Relaxed structures from a DFT study of interstitial N near the interface of amorphous HfO2 on amorphous In3GaZn2O8

They can include metastable forms and reference structures, such as a clean host or a free molecule. Learned potentials proposed many of the starting structures, and made any amorphous part.

A periodic cell (Ga10Hf40In30NO160Zn20, charge -1), relaxed in r2SCAN:
261
Lattice="11 0 0 0 11 0 0 0 26.6804" pbc="T T T"
O 7.913 0.985 0.032
In 1.73 9.196 0.205
O 4.397 5.636 0.363
O 4.707 0.243 0.627
Ga 0.922 4.072 0.734
O 3.442 8.174 0.741
In 9.647 1.896 0.933
O 10.544 5.377 0.922
Zn 5.037 2.05 1.077
O 0.472 7.739 1.096
O 7.41 9.657 1.397
Zn 6.984 7.491 1.534
O 7.032 5.362 1.556
O 8.943 7.371 1.678
In 9.615 9.442 1.774
In 1.955 0.938 1.852
O 0.628 2.593 1.906
In 4.851 9.583 1.911
O 0.714 10.205 1.858
O 1.982 5.055 1.986
Zn 7.208 0.47 2.1
In 3.698 6.508 2.119
O 3.563 2.231 2.427
In 8.938 5.261 2.363
Ga 0.767 6.449 2.412
O 9.223 0.438 2.468
O 6.434 2.338 2.482
Zn 5.961 4.177 2.555
O 9.175 3.199 2.786
O 5.379 7.687 2.777
O 3.116 10.443 2.945
Zn 3.024 3.834 3.325
O 2.134 7.341 3.32
O 4.608 5.064 3.532
O 5.806 10.779 3.482
O 10.555 5.912 3.687
In 1.537 9.261 3.677
Zn 4.244 0.901 3.801
Zn 7.751 2.414 3.947
O 10.282 9.12 3.884
In 0.014 3.384 3.992
O 0.667 1.308 4.3
O 7.926 5.652 4.264
In 9.943 0.148 4.501
In 9.26 7.398 4.635
In 5.781 6.635 4.676
O 1.859 3.971 4.818
O 7.303 8.138 4.855
O 8.011 0.713 4.956
In 6.634 9.989 5.264
O 3.494 1.372 5.468
O 7.054 3.116 5.665
O 9.806 3.675 5.656
O 3.852 6.946 5.698
O 1.84 9.33 5.751
Ga 8.105 4.662 5.858
In 1.535 1.16 6.227
In 2.616 5.304 6.218
O 4.742 9.741 6.295
O 6.322 5.535 6.363
O 10.64 0.042 6.526
O 9.903 7.928 6.541
Ga 3.348 8.508 6.515
Zn 5.501 3.619 6.849
Ga 4.261 0.443 6.872
In 7.625 1.445 6.957
Zn 0.306 9.182 6.963
O 7.428 10.369 7.187
O 5.561 1.602 7.409
O 3.828 4.256 7.495
O 8.809 5.309 7.476
O 1.02 5.546 7.481
In 10.585 3.989 7.667
O 2.741 0.317 7.885
O 0.851 2.261 7.927
Ga 9.142 7.056 7.929
O 9.075 2.335 8.09
Zn 6.361 6.074 8.172
O 2.848 8.112 8.258
In 10.314 0.585 8.561
O 7.536 7.568 8.746
O 6.33 4.091 8.803
O 0.5 9.763 8.858
Zn 1.47 6.741 8.971
In 7.021 9.688 9.078
O 10.407 7.031 9.281
Zn 5.407 1.321 9.41
Zn 2.13 1.949 9.354
In 4.309 4.469 9.545
In 2.643 9.815 9.504
O 4.963 10.388 9.589
O 7.276 1.2 9.699
In 8.018 3.367 9.744
O 9.05 10.032 9.724
O 10.054 4.244 9.803
O 5.27 6.44 9.819
O 3.981 2.452 9.889
O 2.647 5.647 10.234
Ga 10.511 8.802 10.249
O 10.429 1.201 10.521
O 2.31 0.46 10.735
O 1.334 8.007 10.708
Ga 9.805 5.913 10.775
In 7.01 7.071 10.993
In 3.752 7.202 11.094
In 8.522 0.565 11.244
O 1.647 2.963 11.193
O 8.006 5.266 11.161
O 6.643 9.1 11.159
O 9.165 7.666 11.332
In 10.6 3.034 11.595
O 3.541 9.16 11.591
Ga 5.146 10.134 11.557
O 8.487 2.696 11.76
Zn 0.764 0.389 11.852
In 3.557 1.924 11.936
O 4.047 4.074 12.1
In 2.024 4.791 12.111
O 10.809 9.693 12.073
O 5.429 0.892 12.229
O 10.867 5.248 12.181
O 5.387 6.763 12.531
In 1.343 8.343 12.786
Zn 8.051 4.219 12.896
O 8.072 10.703 13.041
In 9.133 8.8 13.102
O 10.803 1.508 13.157
O 2.578 6.586 13.197
Ga 4.981 5.105 13.264
O 2.593 0.994 13.568
O 5.202 9.854 13.67
O 6.397 4.093 13.785
O 10.707 7.508 13.883
O 1.21 3.92 13.961
Zn 5.864 8.046 13.974
O 7.719 7.697 14.059
Hf 6.356 0.416 14.223
Zn 3.375 10.371 14.338
O 9.198 4.59 14.41
Hf 10.972 5.59 14.388
Zn 9.76 0.712 14.678
Hf 1.166 2.024 14.703
O 2.241 8.768 14.672
O 4.317 5.291 15.004
O 5.194 1.925 15.077
O 8.069 0.404 15.409
Hf 3.129 6.981 15.35
O 0.466 10.933 15.371
Zn 8.286 6.71 15.557
O 10.408 2.413 15.677
O 4.893 7.968 15.656
Hf 5.823 3.883 15.764
O 1.476 5.908 15.842
O 2.443 2.397 16.233
O 5.833 10.758 16.174
O 9.99 5.947 16.266
O 3.092 10.738 16.284
O 7.485 2.781 16.372
Hf 9.241 3.868 16.439
O 6.973 5.426 16.369
Hf 1.353 9.727 16.661
Hf 4.34 1.21 16.85
O 7.634 7.923 17.039
Hf 5.803 8.924 17.193
Hf 7.787 0.9 17.335
O 4.681 3.377 17.334
O 2.506 7.828 17.275
O 10.792 8.282 17.37
O 0.115 4.093 17.605
Hf 0.641 6.414 17.681
O 9.479 10.671 17.67
Hf 1.992 3.303 17.933
O 8.605 4.624 18.234
O 5.949 1.258 18.329
O 9.209 2.051 18.306
Hf 7.071 6.014 18.342
Hf 9.032 8.79 18.335
O 5.296 7.373 18.409
O 4.473 9.884 18.508
O 7.213 10.001 18.492
O 1.276 10.647 18.462
O 3.355 1.868 18.666
O 2.182 5.178 18.707
O 0.868 2.099 19.121
Hf 10.465 0.54 19.258
O 5.953 4.82 19.318
Hf 3.591 8.122 19.357
Hf 5.254 2.991 19.458
Hf 10.025 3.661 19.462
O 10.655 5.853 19.504
O 8.33 7.173 19.494
O 1.467 7.692 19.699
O 9.988 9.47 20.003
Hf 5.895 10.662 20.03
Hf 2.509 0.619 20.051
O 6.817 2.487 20.553
Hf 1.503 5.77 20.645
O 4.522 1.002 20.712
O 3.607 6.579 20.678
O 2.73 9.664 20.709
O 9.83 1.922 20.779
O 8.728 4.469 20.784
O 5.104 9.003 20.899
O 0.657 0.144 20.987
O 0.527 3.967 20.995
O 4.263 3.677 21.121
Hf 9.263 6.338 21.18
Hf 0.704 9.042 21.187
O 7.393 10.699 21.285
O 2.322 1.886 21.659
O 0.079 6.953 21.873
Hf 0.381 2.128 22.061
Hf 7.448 3.525 22.08
O 8.047 7.642 22.101
Hf 4.359 5.437 22.214
O 6.377 5.261 22.333
O 2.229 5.612 22.53
Hf 4.145 2.073 22.647
Hf 3.913 9.079 22.591
Hf 8.26 9.598 22.603
O 1.969 8.485 22.76
O 10.273 9.407 22.77
O 8.77 5.373 23.12
O 4.271 10.954 23.102
O 6.079 2.434 23.275
O 4.868 7.356 23.317
O 8.624 2.709 23.57
O 3.918 3.993 23.586
O 0.626 0.669 23.689
O 0.322 3.225 23.774
Hf 7.146 6.687 23.806
Hf 1.379 6.836 23.861
O 7.184 8.77 24.1
O 8.627 10.843 24.277
O 3.206 1.73 24.52
Hf 9.646 4.229 24.629
Hf 10.513 10.262 24.672
O 3.544 9.137 24.811
O 5.698 5.606 24.922
O 10.933 5.895 24.911
O 6.097 0.284 25.038
Hf 7.174 2.025 25.01
O 2.852 6.226 25.041
Hf 1.161 1.901 25.237
O 0.584 8.458 25.203
Hf 4.096 0.032 25.287
O 8.402 6.295 25.48
Hf 3.982 4.276 25.553
Hf 4.495 7.38 25.626
O 8.142 3.629 25.898
Hf 7.392 9.886 25.918
O 5.476 2.961 26.089
O 10.779 0.629 26.156
O 10.698 3.166 26.197
O 9.375 9.129 26.229
O 2.28 3.449 26.291
N 6.436 7.831 26.349
O 2.261 0.251 26.412
Zn 6.894 5.06 26.369
Hf 10.072 7.111 26.368
O 5.556 9.065 26.435

A periodic cell (Ga10Hf40In30NO160Zn20, charge -1), relaxed in r2SCAN:
261
Lattice="11 0 0 0 11 0 0 0 26.6804" pbc="T T T"
In 1.702 9.179 0.219
O 3.694 5.737 0.256
O 5.028 0.018 0.569
O 3.492 8.3 0.733
Ga 0.706 3.873 0.761
In 9.616 1.636 0.876
O 10.582 5.342 0.931
Zn 5.223 1.907 1.148
O 0.426 7.694 1.107
O 0.725 2.059 1.168
N 6.225 5.537 1.343
Zn 6.936 7.378 1.366
O 7.497 9.524 1.472
O 8.879 7.217 1.568
In 9.715 9.262 1.788
In 4.855 9.44 1.95
O 0.814 10.053 1.99
In 1.988 0.816 2.126
O 7.042 4.551 2.141
In 4.189 6.175 2.173
Ga 0.858 6.274 2.305
Zn 7.265 0.189 2.391
O 1.535 4.437 2.416
In 8.955 5.256 2.414
O 9.298 0.29 2.48
O 3.664 2.086 2.509
O 6.495 1.969 2.69
O 9.498 3.171 2.724
O 5.39 7.687 3.018
O 2.354 7.012 3.113
O 3.212 10.311 3.076
Zn 3.061 3.602 3.533
Zn 6.002 3.65 3.536
O 5.875 10.504 3.646
O 10.639 5.955 3.703
In 1.735 8.918 3.665
Zn 4.444 0.776 3.829
Zn 8.172 2.259 3.801
O 4.571 4.856 3.894
O 10.395 9.025 3.904
In 0.143 3.682 4.048
O 0.812 1.479 4.099
O 8.056 5.752 4.336
In 10.227 0.109 4.442
In 5.88 6.647 4.812
In 9.375 7.397 4.777
O 8.257 0.635 4.94
O 1.958 3.738 5.172
O 7.403 8.054 5.232
O 7.126 3.124 5.339
O 3.672 1.431 5.428
In 6.755 9.929 5.429
O 9.864 3.708 5.685
O 1.962 9.02 5.749
Ga 8.167 4.656 5.837
O 4.012 6.922 5.899
In 1.684 1.608 6.129
In 2.754 5.301 6.331
O 10.947 0.197 6.444
O 6.372 5.37 6.403
O 4.832 9.776 6.46
O 10.017 8.089 6.613
Ga 3.493 8.496 6.663
In 7.739 1.525 6.807
Ga 4.339 0.513 6.884
Zn 5.539 3.614 6.949
Zn 0.475 9.305 6.949
O 7.574 10.485 7.251
O 5.697 1.663 7.376
O 8.864 5.449 7.414
O 1.072 5.663 7.456
O 3.851 4.194 7.633
In 10.614 4.119 7.704
O 2.777 0.496 7.816
O 0.895 2.422 7.939
Ga 9.168 7.205 7.933
O 9.105 2.385 8.046
Zn 6.551 6.045 8.187
In 10.434 0.677 8.508
O 3.025 8.182 8.465
O 7.56 7.662 8.731
O 6.418 4.078 8.842
O 0.603 9.838 8.857
Zn 1.424 6.78 9.008
In 7.105 9.801 9.126
O 10.411 7.088 9.29
Zn 5.514 1.41 9.423
Zn 2.17 2.147 9.37
In 2.718 10.067 9.44
O 4.99 10.497 9.568
In 4.415 4.5 9.66
O 9.156 10.093 9.721
O 7.355 1.192 9.776
In 8.09 3.338 9.777
O 10.059 4.313 9.8
O 5.381 6.445 9.756
O 4.06 2.486 9.919
O 2.711 5.723 10.195
Ga 10.566 8.86 10.262
O 10.502 1.315 10.472
In 3.786 7.448 10.63
O 2.322 0.614 10.724
Ga 9.789 5.982 10.786
O 1.297 7.967 10.751
In 7.009 7.133 11.066
O 6.614 9.156 11.131
O 1.689 3.097 11.165
O 8.003 5.322 11.168
In 8.675 0.607 11.288
O 9.155 7.735 11.331
O 3.516 9.254 11.514
In 10.658 3.12 11.646
Ga 5.141 10.214 11.559
Zn 0.802 0.434 11.849
O 8.55 2.746 11.79
In 3.571 2.008 11.961
O 4.069 4.158 12.062
In 2.055 4.928 12.075
O 10.829 9.751 12.062
O 5.432 0.966 12.235
O 10.877 5.323 12.161
O 5.237 6.883 12.446
In 1.339 8.375 12.799
Zn 8.071 4.283 12.9
O 8.073 10.718 13.029
O 10.775 1.513 13.127
In 9.12 8.834 13.117
Ga 4.986 5.224 13.218
O 2.249 6.527 13.434
O 2.566 1.022 13.535
O 5.172 9.907 13.633
O 6.39 4.196 13.744
O 1.173 3.916 13.899
O 10.661 7.599 13.925
Zn 5.796 8.086 13.944
O 7.648 7.667 13.954
Hf 6.334 0.466 14.206
Zn 3.356 10.413 14.343
O 9.245 4.656 14.378
Hf 0.043 5.671 14.376
Zn 9.742 0.726 14.687
Hf 1.135 2.055 14.677
O 2.239 8.811 14.675
O 5.163 1.977 15.037
O 4.299 5.351 14.957
O 0.44 10.954 15.348
O 8.035 0.445 15.386
Hf 3.08 6.998 15.379
Zn 8.257 6.748 15.502
O 4.848 8.018 15.636
O 10.381 2.433 15.652
Hf 5.792 3.933 15.718
O 1.477 5.859 15.928
O 5.791 10.806 16.143
O 2.421 2.437 16.194
O 9.978 6.01 16.24
O 7.458 2.832 16.312
O 6.927 5.484 16.329
O 3.057 10.788 16.279
Hf 9.225 3.919 16.387
Hf 1.321 9.764 16.656
Hf 4.299 1.268 16.822
O 7.593 7.981 16.983
Hf 5.755 8.97 17.175
Hf 7.735 0.952 17.308
O 4.655 3.432 17.298
O 2.458 7.875 17.276
O 10.752 8.33 17.346
O 0.046 4.108 17.586
O 9.426 10.712 17.627
Hf 0.574 6.458 17.68
Hf 1.923 3.331 17.891
O 8.556 4.663 18.174
O 5.886 1.304 18.291
O 9.152 2.083 18.266
Hf 7.024 6.043 18.308
Hf 8.979 8.837 18.29
O 5.254 7.411 18.386
O 4.441 9.923 18.493
O 7.168 10.055 18.492
O 1.231 10.684 18.451
O 3.301 1.92 18.646
O 2.123 5.174 18.704
O 0.822 2.131 19.097
Hf 10.412 0.571 19.23
O 5.922 4.852 19.317
Hf 3.543 8.164 19.346
Hf 5.178 3.037 19.427
Hf 9.958 3.675 19.432
O 10.59 5.861 19.478
O 8.281 7.213 19.455
O 1.4 7.705 19.678
O 9.948 9.504 19.948
Hf 5.835 10.722 20.02
Hf 2.434 0.684 20.059
O 6.749 2.447 20.49
Hf 1.437 5.756 20.602
O 3.544 6.599 20.628
O 4.436 1.035 20.705
O 9.762 1.932 20.711
O 8.6 4.5 20.698
O 2.647 9.703 20.678
O 5.013 9.063 20.875
O 0.577 0.171 20.99
O 0.392 3.98 21.018
O 4.21 3.696 21.103
Hf 9.185 6.339 21.135
Hf 0.638 9.067 21.134
O 7.26 10.649 21.378
O 2.218 1.924 21.694
O 0.009 6.967 21.83
Hf 7.402 3.473 22.007
Hf 0.247 2.123 22.115
O 7.9 7.574 22.083
Hf 4.29 5.512 22.21
O 6.294 5.149 22.424
O 2.152 5.582 22.462
Hf 4.057 2.137 22.641
Hf 3.847 9.113 22.582
Hf 8.114 9.489 22.65
O 10.13 9.352 22.711
O 1.89 8.549 22.763
O 8.735 5.335 23.049
O 4.103 0.026 23.112
O 6.096 2.299 23.221
O 4.828 7.371 23.169
O 8.801 2.564 23.264
O 3.935 4.027 23.569
O 0.56 0.633 23.747
Hf 1.226 6.841 23.739
O 0.318 3.188 23.833
Hf 7.115 6.551 23.828
O 8.559 10.855 24.239
O 7.224 8.606 24.274
Hf 9.602 4.165 24.526
O 3.134 1.833 24.595
Hf 10.47 10.161 24.615
Hf 7.438 1.662 24.654
O 2.775 6.374 24.797
O 3.7 9.174 24.815
O 6.081 0.128 24.919
O 10.857 5.843 24.859
O 5.586 5.804 25.066
O 0.535 8.416 25.196
Hf 4.072 0.105 25.273
Hf 1.082 1.814 25.4
O 7.809 3.531 25.39
Hf 3.732 4.251 25.538
O 8.351 6.229 25.48
Hf 4.324 7.375 25.667
O 1.956 3.624 26.129
Hf 7.267 9.838 26.058
O 10.719 0.384 26.15
O 10.337 3.082 26.154
O 9.263 9.04 26.2
O 5.118 3.083 26.343
Hf 10.004 7.037 26.314
O 2.33 0.184 26.45
Zn 6.577 4.612 26.381
O 7.859 0.916 26.619
O 5.968 8.315 26.558

A periodic cell (Ga10Hf40In30NO160Zn20, charge +3), relaxed in r2SCAN:
261
Lattice="11 0 0 0 11 0 0 0 26.6804" pbc="T T T"
In 1.781 9.201 0.179
O 4.441 5.539 0.255
O 4.233 0.06 0.633
O 3.553 8.169 0.601
Ga 0.813 4.113 0.735
In 9.621 1.872 0.878
O 10.471 5.52 0.906
N 6.285 9.098 0.936
O 7.164 9.998 1.026
Zn 4.878 1.829 1.118
O 0.36 7.852 1.129
O 6.975 5.594 1.67
In 9.923 9.428 1.756
O 0.897 10.308 1.756
O 1.936 5.081 1.945
O 0.486 2.708 1.974
In 3.689 6.4 1.974
In 4.362 9.562 2.172
O 8.764 7.682 2.297
O 9.172 0.31 2.381
Zn 5.96 4.139 2.395
In 8.919 5.3 2.366
Ga 0.754 6.492 2.383
In 1.711 1.059 2.466
O 3.477 2.2 2.526
O 6.286 2.265 2.522
Zn 7.24 0.491 2.635
Zn 6.919 7.48 2.618
O 9.036 3.211 2.728
O 5.06 7.687 2.987
O 2.181 7.415 3.136
Zn 3.002 3.867 3.389
O 4.601 5.01 3.443
O 2.973 10.513 3.393
O 5.705 10.658 3.503
O 10.589 5.875 3.665
Zn 4.326 1.017 3.94
O 10.432 9.203 3.945
Zn 7.714 2.6 4.017
In 10.921 3.536 4.023
In 1.558 9.133 4.005
O 0.596 1.359 4.31
O 7.944 5.636 4.28
In 9.882 0.164 4.578
In 9.221 7.441 4.566
O 7.126 8.074 4.664
O 7.901 0.689 4.816
In 5.478 6.518 4.839
O 1.813 3.935 4.856
In 6.533 9.887 5.368
O 3.488 1.412 5.568
O 7 3.099 5.718
O 9.712 3.649 5.664
O 3.671 6.859 5.842
Ga 8.029 4.686 5.9
O 1.796 9.086 6.024
In 1.513 1.272 6.293
In 2.507 5.173 6.388
O 6.261 5.494 6.404
O 4.672 9.675 6.379
O 10.653 0.079 6.537
O 9.758 7.983 6.484
Ga 3.343 8.407 6.781
Ga 4.203 0.396 6.975
In 7.586 1.419 6.99
Zn 5.441 3.531 6.952
Zn 0.173 9.173 7.057
O 7.464 10.337 7.154
O 5.542 1.528 7.439
O 8.741 5.33 7.491
O 0.889 5.581 7.523
O 3.78 4.174 7.595
In 10.49 3.996 7.726
O 2.644 0.294 7.891
Ga 9.076 7.093 7.918
O 0.83 2.33 7.959
O 9.055 2.315 8.079
Zn 6.427 5.997 8.244
In 10.295 0.594 8.61
O 2.976 8.056 8.555
O 7.48 7.603 8.698
O 6.324 4.013 8.804
O 0.47 9.759 8.898
Zn 1.356 6.7 9.074
In 6.997 9.685 9.097
O 10.335 7.056 9.262
Zn 2.054 2.046 9.447
Zn 5.404 1.303 9.495
In 2.571 9.902 9.563
O 4.916 10.379 9.563
O 7.28 1.16 9.671
In 4.332 4.42 9.659
O 9.031 10.041 9.718
In 8.005 3.341 9.789
O 10.01 4.242 9.824
O 5.334 6.35 9.836
O 3.956 2.411 9.912
O 2.647 5.652 10.216
Ga 10.461 8.799 10.301
O 10.418 1.234 10.548
In 3.757 7.336 10.749
O 1.248 7.958 10.75
O 2.259 0.515 10.784
Ga 9.761 5.926 10.78
In 6.976 7.074 11.133
O 6.565 9.084 11.129
O 1.624 3.007 11.204
O 7.971 5.269 11.15
In 8.518 0.567 11.256
O 9.13 7.678 11.343
O 3.473 9.169 11.593
Ga 5.102 10.132 11.582
In 10.591 3.056 11.678
O 8.472 2.685 11.784
Zn 0.725 0.39 11.898
In 3.55 1.934 11.981
O 4.046 4.086 12.053
In 2.026 4.84 12.094
O 10.781 9.7 12.091
O 5.422 0.892 12.197
O 10.853 5.273 12.162
O 5.215 6.829 12.496
In 1.342 8.352 12.814
Zn 8.078 4.251 12.889
O 8.002 10.659 12.995
In 9.106 8.802 13.135
O 10.791 1.493 13.204
Ga 4.975 5.141 13.205
O 2.306 6.505 13.385
O 2.608 1.01 13.611
O 6.399 4.133 13.708
O 5.201 9.867 13.662
O 1.19 3.896 13.928
O 7.646 7.584 13.912
O 10.666 7.571 13.932
Zn 5.804 8.036 13.986
Hf 6.401 0.384 14.213
O 9.249 4.635 14.363
Hf 0.05 5.645 14.354
Zn 3.391 10.371 14.361
Hf 1.184 2.039 14.723
O 2.259 8.77 14.71
Zn 9.837 0.68 14.756
O 5.203 1.924 15.018
O 4.351 5.276 14.969
Hf 3.15 6.929 15.338
O 8.165 0.202 15.4
Zn 8.28 6.708 15.472
O 0.567 10.998 15.464
O 10.394 2.406 15.719
Hf 5.865 3.864 15.677
O 4.89 7.989 15.683
O 1.509 5.833 15.87
O 7.543 2.698 16.245
O 10.009 5.959 16.246
O 5.893 10.781 16.177
O 2.452 2.395 16.284
Hf 9.22 3.904 16.348
O 7.048 5.369 16.326
O 3.22 10.695 16.317
Hf 1.437 9.693 16.666
Hf 4.375 1.248 16.792
O 7.682 7.936 16.966
Hf 5.883 8.941 17.218
Hf 7.845 0.845 17.277
O 4.833 3.377 17.325
O 2.555 7.745 17.264
O 10.867 8.256 17.307
O 0.023 4.04 17.624
Hf 0.617 6.351 17.615
O 9.621 10.674 17.826
Hf 1.817 3.139 18.002
O 8.567 4.547 18.199
O 5.983 1.263 18.264
Hf 7.035 5.963 18.313
O 5.315 7.298 18.323
Hf 9.121 8.738 18.26
O 7.314 10.022 18.439
O 9.014 1.953 18.549
O 1.773 10.279 18.543
O 3.358 1.875 18.676
O 2.173 5.037 18.662
O 4.736 9.785 18.776
Hf 3.518 8.109 19.118
O 0.695 1.888 19.161
Hf 5.234 2.957 19.37
Hf 9.945 3.616 19.42
O 8.333 7.111 19.378
O 6.046 4.761 19.477
O 10.679 5.858 19.462
Hf 10.058 0.435 19.68
O 1.511 7.638 19.686
Hf 2.585 0.485 19.997
O 10.099 9.162 20.026
Hf 6.259 10.982 20.07
O 6.785 2.163 20.516
Hf 1.613 5.722 20.536
O 3.73 6.618 20.503
O 4.564 0.982 20.695
O 8.7 4.509 20.774
O 3.04 9.536 20.788
O 8.253 10.881 20.794
O 0.562 3.987 20.896
O 0.688 0.038 20.958
O 9.712 2.078 21.02
Hf 9.375 6.354 21.037
O 4.27 3.637 21.056
Hf 0.848 8.965 21.172
O 2.352 1.871 21.585
O 6.03 9.683 21.642
O 0.223 6.895 21.861
O 8.089 7.653 21.913
Hf 0.456 2.238 21.996
Hf 7.54 3.298 21.951
Hf 4.521 5.454 22
Hf 8.297 9.592 22.344
O 6.519 5.073 22.39
O 2.412 5.569 22.41
Hf 4.207 9.165 22.545
Hf 4.131 2.143 22.562
O 10.348 9.305 22.731
O 2.135 8.497 22.846
O 4.055 0.086 23.123
O 8.991 5.534 23.088
O 4.984 7.263 23.088
O 6.105 2.285 23.201
O 0.601 0.79 23.541
O 8.553 2.809 23.649
O 4.161 4.099 23.56
Hf 7.32 6.653 23.584
Hf 1.424 6.788 23.649
O 0.311 3.297 23.742
O 8.831 10.832 24.016
O 7.338 8.722 24.072
Hf 10.828 10.254 24.517
O 3.205 1.984 24.593
Hf 9.615 4.297 24.609
O 4.158 9.118 24.724
O 0.064 5.844 24.884
O 5.957 5.993 25.013
O 2.908 6.202 24.956
O 6.065 0.28 25.14
Hf 7.021 2.241 25.07
Hf 3.99 0.112 25.169
Hf 1.075 1.974 25.16
O 0.64 8.351 25.151
Hf 4.472 7.258 25.44
Hf 3.852 4.124 25.497
O 8.502 6.45 25.451
Hf 7.703 10.144 25.482
O 1.982 10.761 25.506
O 8.011 3.842 25.888
O 10.757 0.698 26.076
O 5.35 2.897 26.194
O 10.61 3.242 26.197
Hf 10.222 7.139 26.166
O 2.156 3.46 26.316
O 9.415 9.173 26.284
O 8.035 1.098 26.43
Zn 7.017 5.386 26.464
O 6.319 8.487 26.521
